Simulation summary

Task: estimate the HSE06 result for Sc2RhNi in P4/mmm.
Answer: theoretical VBM–CBM gap 0.00 eV

Task: estimate the HISS result for LaCoPoO$_{6}$ in P312 (+4.5% biaxial strain in (0001), no Poisson relaxation).
Answer: theoretical VBM–CBM gap 3.12 eV